intermetallic BaZn5 in #63 (r2SCAN structure, axes c < b < a) was studied in r2SCAN with spin–orbit coupling + Boltzmann transport with a constant relaxation time (remark: the same calculation in r2SCAN missed its lab check on Hall coefficients for a constant mean free path), where its ordinary Hall coefficient R0 at 295 K in a weak field parallel to a (negative for electron-like carriers) equals 6.17 ×10⁻¹⁰ m³/C, its initial slope dρ_H/dB of the ordinary Hall resistivity for B ∥ b at 295 K (negative if electron-like) equals 2.20 ×10⁻¹⁰ m³/C, its low-field ordinary Hall coefficient RH at 295 K for B ∥ c equals -1.37 ×10⁻¹⁰ m³/C and its direction-averaged initial slope dρ_H/dB of the ordinary Hall resistivity at 295 K (negative if electron-like) equals 2.33 ×10⁻¹⁰ m³/C.

Within r2SCAN + Boltzmann transport with a constant relaxation time, intermetallic ZrBi in #63 (r2SCAN structure, axes a < b < c) (remark: this method missed its lab check on Hall coefficients for a constant mean free path) is found to have an ordinary Hall coefficient R0 at 295 K in a weak field parallel to a (negative for electron-like carriers) of -5.10 ×10⁻¹⁰ m³/C, an initial slope dρ_H/dB of the ordinary Hall resistivity for B ∥ b at 295 K (negative if electron-like) of 6.26 ×10⁻¹⁰ m³/C, a low-field ordinary Hall coefficient RH at 295 K for B ∥ c of 0.118 ×10⁻¹⁰ m³/C and a direction-averaged initial slope dρ_H/dB of the ordinary Hall resistivity at 295 K (negative if electron-like) of 0.424 ×10⁻¹⁰ m³/C.

Within HSE06 + Boltzmann transport with a constant relaxation time, BiPdSe (bismuth palladium selenide) in #198 (r2SCAN structure) (remark: the same calculation in r2SCAN missed its lab check on Hall coefficients for a constant mean free path; the mean Hall coefficient's sign depends on the scattering that is assumed) is found to have an ordinary RH (295 K, B → 0) of -6.17 ×10⁻¹⁰ m³/C.

Within LAK + Boltzmann transport with a constant relaxation time, Sr2PbGe2 (strontium lead germanide) in #65 (r2SCAN structure, axes a < c < b) (remark: the same calculation in r2SCAN missed its lab check on Hall coefficients for a constant mean free path; a component's sign depends on the scattering that is assumed) is found to have an ordinary Hall coefficient R0 at 295 K in a weak field parallel to a (negative for electron-like carriers) of 1.80 ×10⁻¹⁰ m³/C, an initial slope dρ_H/dB of the ordinary Hall resistivity for B ∥ b at 295 K (negative if electron-like) of -0.363 ×10⁻¹⁰ m³/C, a low-field ordinary Hall coefficient RH at 295 K for B ∥ c of 3.85 ×10⁻¹⁰ m³/C and a direction-averaged initial slope dρ_H/dB of the ordinary Hall resistivity at 295 K (negative if electron-like) of 1.76 ×10⁻¹⁰ m³/C.

Within PBEsol + Boltzmann transport with a constant relaxation time, intermetallic NiHg4 in #229 (r2SCAN structure) (remark: the same calculation in r2SCAN missed its lab check on Hall coefficients for a constant mean free path) is found to have an ordinary RH (295 K, B → 0) of 5.03 ×10⁻¹⁰ m³/C.

Within HSE06 + Boltzmann transport with a constant mean free path, BaAlGe (barium aluminum germanide) in #187 (r2SCAN structure) (remark: the same calculation in r2SCAN missed its lab check; the lattice has imaginary phonons at 295 K in one or more functionals; so anisotropic that a polycrystal's value can lie far from the mean) is found to have an ordinary Hall coefficient R0 at 295 K in a weak field parallel to a (negative for electron-like carriers) of 2.70 ×10⁻¹⁰ m³/C, a low-field ordinary Hall coefficient RH at 295 K for B ∥ c of -3.16 ×10⁻¹⁰ m³/C and a direction-averaged initial slope dρ_H/dB of the ordinary Hall resistivity at 295 K (negative if electron-like) of 0.747 ×10⁻¹⁰ m³/C.

SrIrP in P213 (r2SCAN structure) was studied in LAK + Boltzmann transport with a constant relaxation time (remark: the same calculation in r2SCAN missed its lab check on Hall coefficients for a constant mean free path), where its ordinary RH (295 K, B → 0) equals 11.9 ×10⁻¹⁰ m³/C.

Within LAK + Boltzmann transport with a constant relaxation time, PtIn in C2/m (r2SCAN structure, axes b < c < a) (remark: the same calculation in r2SCAN missed its lab check on Hall coefficients for a constant mean free path; so anisotropic that a polycrystal's value can lie far from the mean) is found to have a direction-averaged initial slope dρ_H/dB of the ordinary Hall resistivity at 295 K (negative if electron-like) of 1.64 ×10⁻¹⁰ m³/C.

C15 ZrNi2 (r2SCAN structure) was studied in r2SCAN with spin–orbit coupling + Boltzmann transport with a constant relaxation time (remark: the same calculation in r2SCAN missed its lab check on Hall coefficients for a constant mean free path; the lattice has imaginary phonons at 295 K in one or more functionals; the mean Hall coefficient's sign depends on the scattering that is assumed), where its ordinary RH (295 K, B → 0) equals 2.26 ×10⁻¹⁰ m³/C.

Within HSE06 + Boltzmann transport with a constant relaxation time, intermetallic MgAl2 in #141 (r2SCAN structure) (remark: the same calculation in r2SCAN missed its lab check on Hall coefficients for a constant mean free path) is found to have an ordinary Hall coefficient R0 at 295 K in a weak field parallel to a (negative for electron-like carriers) of -0.016 ×10⁻¹⁰ m³/C, a low-field ordinary Hall coefficient RH at 295 K for B ∥ c of -0.105 ×10⁻¹⁰ m³/C and a direction-averaged initial slope dρ_H/dB of the ordinary Hall resistivity at 295 K (negative if electron-like) of -0.046 ×10⁻¹⁰ m³/C.

intermetallic SrPdCd2 in #63 (r2SCAN structure, axes a < c < b) was studied in r2SCAN + Boltzmann transport with a constant mean free path (remark: this method missed its lab check; the mean Hall coefficient's sign depends on the scattering that is assumed; the bands' parts of the mean Hall coefficient nearly cancel, so unequal scattering could change even its sign; so anisotropic that a polycrystal's value can lie far from the mean), where its ordinary Hall coefficient R0 at 295 K in a weak field parallel to a (negative for electron-like carriers) equals -0.824 ×10⁻¹⁰ m³/C, its initial slope dρ_H/dB of the ordinary Hall resistivity for B ∥ b at 295 K (negative if electron-like) equals -0.647 ×10⁻¹⁰ m³/C, its low-field ordinary Hall coefficient RH at 295 K for B ∥ c equals 1.20 ×10⁻¹⁰ m³/C and its direction-averaged initial slope dρ_H/dB of the ordinary Hall resistivity at 295 K (negative if electron-like) equals -0.090 ×10⁻¹⁰ m³/C.

Within HSE06 + Boltzmann transport with a constant mean free path, CaNi4B (calcium nickel boride) in #191 (r2SCAN structure) (remark: the same calculation in r2SCAN missed its lab check) is found to have an ordinary Hall coefficient R0 at 295 K in a weak field parallel to a (negative for electron-like carriers) of -3.24 ×10⁻¹⁰ m³/C, a low-field ordinary Hall coefficient RH at 295 K for B ∥ c of 3.59 ×10⁻¹⁰ m³/C and a direction-averaged initial slope dρ_H/dB of the ordinary Hall resistivity at 295 K (negative if electron-like) of -0.960 ×10⁻¹⁰ m³/C.

YVB4 (yttrium vanadium boride) in #55 (r2SCAN structure, axes c < a < b) was studied in HSE06 + Boltzmann transport with a constant relaxation time (remark: the same calculation in r2SCAN missed its lab check on Hall coefficients for a constant mean free path; so anisotropic that a polycrystal's value can lie far from the mean), where its ordinary Hall coefficient R0 at 295 K in a weak field parallel to a (negative for electron-like carriers) equals -37.0 ×10⁻¹⁰ m³/C, its initial slope dρ_H/dB of the ordinary Hall resistivity for B ∥ b at 295 K (negative if electron-like) equals -29.5 ×10⁻¹⁰ m³/C, its low-field ordinary Hall coefficient RH at 295 K for B ∥ c equals 18.7 ×10⁻¹⁰ m³/C and its direction-averaged initial slope dρ_H/dB of the ordinary Hall resistivity at 295 K (negative if electron-like) equals -15.9 ×10⁻¹⁰ m³/C.

intermetallic LiAuSn in #194 (r2SCAN structure) was studied in LAK + Boltzmann transport with a constant mean free path (remark: the same calculation in r2SCAN missed its lab check), where its ordinary Hall coefficient R0 at 295 K in a weak field parallel to a (negative for electron-like carriers) equals 0.622 ×10⁻¹⁰ m³/C, its low-field ordinary Hall coefficient RH at 295 K for B ∥ c equals 4.70 ×10⁻¹⁰ m³/C and its direction-averaged initial slope dρ_H/dB of the ordinary Hall resistivity at 295 K (negative if electron-like) equals 1.98 ×10⁻¹⁰ m³/C.

Within PBEsol + Boltzmann transport with a constant relaxation time, LuRh3C in Pm-3m (r2SCAN structure) (remark: the same calculation in r2SCAN missed its lab check on Hall coefficients for a constant mean free path; the mean Hall coefficient's sign depends on the scattering that is assumed) is found to have an ordinary RH (295 K, B → 0) of 79.4 ×10⁻¹⁰ m³/C.

Within r2SCAN + Boltzmann transport with a constant relaxation time, intermetallic Zr2Ni2Sn in #136 (r2SCAN structure) (remark: this method missed its lab check on Hall coefficients for a constant mean free path; the mean Hall coefficient's sign depends on the scattering that is assumed) is found to have an ordinary Hall coefficient R0 at 295 K in a weak field parallel to a (negative for electron-like carriers) of -0.016 ×10⁻¹⁰ m³/C, a low-field ordinary Hall coefficient RH at 295 K for B ∥ c of -0.979 ×10⁻¹⁰ m³/C and a direction-averaged initial slope dρ_H/dB of the ordinary Hall resistivity at 295 K (negative if electron-like) of -0.337 ×10⁻¹⁰ m³/C.

BiPtTe (bismuth platinum telluride) in #198 (r2SCAN structure) was studied in PBEsol + Boltzmann transport with a constant relaxation time (remark: the same calculation in r2SCAN missed its lab check on Hall coefficients for a constant mean free path; without dispersion, so weakly bound layers or chains may lie too far apart; the mean Hall coefficient's sign depends on the scattering that is assumed), where its ordinary RH (295 K, B → 0) equals -1.97 ×10⁻¹⁰ m³/C.

Within LAK + Boltzmann transport with a constant mean free path, intermetallic Pd5Bi2 in #12 (r2SCAN structure, axes b < c < a) (remark: the same calculation in r2SCAN missed its lab check) is found to have a direction-averaged initial slope dρ_H/dB of the ordinary Hall resistivity at 295 K (negative if electron-like) of 0.002 ×10⁻¹⁰ m³/C.

LaNiBN in #129 (r2SCAN structure) was studied in PBEsol + Boltzmann transport with a constant mean free path (remark: the same calculation in r2SCAN missed its lab check), where its ordinary Hall coefficient R0 at 295 K in a weak field parallel to a (negative for electron-like carriers) equals -3.20 ×10⁻¹⁰ m³/C, its low-field ordinary Hall coefficient RH at 295 K for B ∥ c equals -0.131 ×10⁻¹⁰ m³/C and its direction-averaged initial slope dρ_H/dB of the ordinary Hall resistivity at 295 K (negative if electron-like) equals -2.17 ×10⁻¹⁰ m³/C.

Within PBEsol + Boltzmann transport with a constant relaxation time, BiReO4 (bismuth rhenium oxide) in #63 (r2SCAN structure, axes a < c < b) (remark: the same calculation in r2SCAN missed its lab check on Hall coefficients for a constant mean free path; the mean Hall coefficient's sign depends on the scattering that is assumed; so anisotropic that a polycrystal's value can lie far from the mean; numerically unsure, as it hardly conducts in one direction) is found to have an ordinary Hall coefficient R0 at 295 K in a weak field parallel to a (negative for electron-like carriers) of 1.07 ×10⁻¹⁰ m³/C, an initial slope dρ_H/dB of the ordinary Hall resistivity for B ∥ b at 295 K (negative if electron-like) of 0.265 ×10⁻¹⁰ m³/C, a low-field ordinary Hall coefficient RH at 295 K for B ∥ c of -0.836 ×10⁻¹⁰ m³/C and a direction-averaged initial slope dρ_H/dB of the ordinary Hall resistivity at 295 K (negative if electron-like) of 0.168 ×10⁻¹⁰ m³/C.

γ''-NbNi3 in I4/mmm was studied in RPBE + Boltzmann transport with electron-phonon scattering (remark: the same calculation in r2SCAN missed its lab check on Hall coefficients for a constant mean free path), where its ordinary Hall coefficient R0 at 295 K in a weak field parallel to a (negative for electron-like carriers) equals 1.74 ×10⁻¹⁰ m³/C, its low-field ordinary Hall coefficient RH at 295 K for B ∥ c equals 2.30 ×10⁻¹⁰ m³/C, its direction-averaged initial slope dρ_H/dB of the ordinary Hall resistivity at 295 K (negative if electron-like) equals 1.93 ×10⁻¹⁰ m³/C and its Hall mobility μH limited by electron-phonon scattering (T = 295 K, from orientationally averaged quantities) equals 16 cm²/(V s).

epsilon-HfH2 in I4/mmm (r2SCAN structure) was studied in r2SCAN + Boltzmann transport with a constant mean free path (remark: this method missed its lab check; the bands' parts of the mean Hall coefficient nearly cancel, so unequal scattering could change even its sign), where its ordinary Hall coefficient R0 at 295 K in a weak field parallel to a (negative for electron-like carriers) equals -1.64 ×10⁻¹⁰ m³/C, its low-field ordinary Hall coefficient RH at 295 K for B ∥ c equals -8.45 ×10⁻¹⁰ m³/C and its direction-averaged initial slope dρ_H/dB of the ordinary Hall resistivity at 295 K (negative if electron-like) equals -3.91 ×10⁻¹⁰ m³/C.

intermetallic La2Ni2Zn in #71 (r2SCAN structure, axes a < b < c) was studied in LAK + Boltzmann transport with a constant mean free path (remark: the same calculation in r2SCAN missed its lab check; a component's sign depends on the scattering that is assumed), where its ordinary Hall coefficient R0 at 295 K in a weak field parallel to a (negative for electron-like carriers) equals -2.95 ×10⁻¹⁰ m³/C, its initial slope dρ_H/dB of the ordinary Hall resistivity for B ∥ b at 295 K (negative if electron-like) equals 2.54 ×10⁻¹⁰ m³/C, its low-field ordinary Hall coefficient RH at 295 K for B ∥ c equals 2.82 ×10⁻¹⁰ m³/C and its direction-averaged initial slope dρ_H/dB of the ordinary Hall resistivity at 295 K (negative if electron-like) equals 0.805 ×10⁻¹⁰ m³/C.

intermetallic Lu5Ir3 in #193 (r2SCAN structure) was studied in r2SCAN with spin–orbit coupling + Boltzmann transport with a constant relaxation time (remark: the same calculation in r2SCAN missed its lab check on Hall coefficients for a constant mean free path; the mean Hall coefficient's sign depends on the scattering that is assumed; may not be converged), where its ordinary Hall coefficient R0 at 295 K in a weak field parallel to a (negative for electron-like carriers) equals -0.008 ×10⁻¹⁰ m³/C, its low-field ordinary Hall coefficient RH at 295 K for B ∥ c equals 1.91 ×10⁻¹⁰ m³/C and its direction-averaged initial slope dρ_H/dB of the ordinary Hall resistivity at 295 K (negative if electron-like) equals 0.630 ×10⁻¹⁰ m³/C.